DFT results

| compound | case | method | remark | net s spin on the atom (in its PAW sphere) [electrons] | net p spin on the atom (in its PAW sphere) [electrons] | net d spin on the atom (in its PAW sphere) [electrons] |
|---|---|---|---|---|---|---|
| amorphous InGaZnO4 of low density (5.53 g/cm³) | In atom (neighbours O at 2.13, 2.17 and 2.17 Å; H at 2.04 Å; nearest metal Ga at 3.35 Å; 2.04 Å from the defect) with the most spin in its sphere at an O vacancy holding one H (charge 0; as H on metal; the missing O was bonded to 4 In; nearest metals In at 2.2 Å, In at 2.3 Å, In at 2.6 Å, In at 2.7 Å and Ga at 3.6 Å) | DFT (r2SCAN) | a learned potential made the glass; this form is never the stable one in HSE06 | 0.196 | 0.073 | 0.007 |